PBE+U run on orthorhombic Gd2Mg2Sb6Sr3 (Pbam) finished: net moment = 1.08 μB/atom
GGA-PBEsol run on Co3PdPt3 (R3) finished: density = 15.60 g/cm³, mean distance to the nearest neighbour = 2.586 Å, lattice constant a = 7.009 Å, lattice constant c = 6.519 Å, mean distance from the Pt site to its 12 nearest neighbours = 2.662 Å
SevenNet-0 (machine-learned potential) run on cubic lead(II) sulfide (Fm-3m), constrained to the PbSe lattice finished: bulk modulus = 33 GPa; vs measured: unstrained PbS (Fm-3m): bulk modulus = 52.8 GPa
TASK run on orthorhombic ordered Cd0.5Mg0.5S0.5Se0.5 (Pmm2) finished: calculated band gap = 3.29 eV
PBE0 run on cubic GeSe4Sr3 (Pm-3m) finished: calculated smallest direct gap = 2.245 eV
MACE-MPA-0 (machine-learned potential) run on orthorhombic FeMn2Ni9 (Cmmm), -1% (001) biaxial strain finished: volume = 11.2 Å³/atom
PET-OMat-S (machine-learned potential) run on NbMnB (P-62m) (remark: without LO-TO splitting) finished: top optical phonon = 545 cm-1
MACE-MPA-0 (machine-learned potential) run on cubic perovskite potassium bismuthate (Pm-3m), external pressure of 2 GPa finished: volume = 15.6 Å³/atom
GGA-PBE run on monoclinic IrNi3Si4 (Pm) finished: energy of formation = -0.55 eV/atom
GGA-PBEsol run on orthorhombic Mo3TaTi2 (Cmmm) finished: density of states within about 0.2 eV of the Fermi level = 1.083 states/eV per atom
MACE-MPA-0 (machine-learned potential) run on rhombohedral CSiTaW (R3m) finished: bulk modulus = 167 GPa
GGA-PBE run on monoclinic Fe3Ge4SiY2 (C2/c) finished: volume = 16.1 Å³/atom
PET-OMat-S (machine-learned potential) run on trigonal ordered Ga0.75Al0.25N (P3m1), +0.5% (0001) biaxial strain finished: energy relative to the unstrained cell = 0.735 meV/atom, mean in-plane stress, positive in tension = 2.042 GPa
Stillinger-Weber (force field) run on 15R-zinc sulphide (R3m), under biaxial strain of -3% in the (0001) plane, other dimensions fixed finished: energy relative to the unstrained cell = 28.61 meV/atom, mean in-plane stress, positive in tension = -9.805 GPa
GGA-PBE run on ordered W0.5Mo0.5VO5, free-standing 2D crystal, biaxially strained in plane by +0.5% finished: mean distance to the nearest neighbour = 1.719 Å, height between the outermost atoms = 6.364 Å, shortest distance from W to its first shell of neighbours = 1.783 Å, longest distance from W to its first shell of neighbours = 1.783 Å
GW (G0W0 from PBE) run on cubic SrTiO3 (Pm-3m), +1.6% biaxial strain in the (001) plane finished: calculated band gap = 3.27 eV; vs measured: unstrained SrTiO3 (Pm-3m): band gap = 3.2 eV (bulk)
LDA run on orthorhombic ordered Ta0.5Nb0.5MoNi6 (Pmm2), -1.5% (001) biaxial strain finished: density of states within about 0.4 eV of the Fermi level = 0.657 states/eV per atom, energy relative to the unstrained cell = 7.550 meV/atom, mean in-plane stress, positive in tension = -7.049 GPa
GGA-PBEsol run on cubic MoNiSi (F-43m) finished: density = 7.139 g/cm³, mean distance to the nearest neighbour = 2.399 Å, lattice constant a = 5.540 Å, mean distance from the Mo site to its 4 nearest neighbours = 2.399 Å
LAK run on InBTeF4 (F-43m) (remark: doubtful) finished: density of states within about 0.2 eV of the Fermi level = 0.049 states/eV per atom
r²SCAN run on CoFe2O4 (Fd-3m) (remark: doubtful) finished: volume = 10.7 Å³/atom
GGA-PBE run on ordered Sb2Se1.5Te1.25S0.25, free-standing 2D crystal finished: calculated band gap = 0.50 eV
PBE+D3(BJ) run on monoclinic As2Cl2InTa (Pm) finished: energy of formation = -0.39 eV/atom
GGA-PBEsol run on monoclinic ordered Sn0.5Ge0.5O2 (P21/c), -1.6% (001) biaxial strain finished: volume = 9.7 Å³/atom
SevenNet-l3i5+D3(BJ) (machine-learned potential) run on MgCd3Zn2Te6 (P3m1), +1% biaxial strain in the (0001) plane finished: volume = 32.8 Å³/atom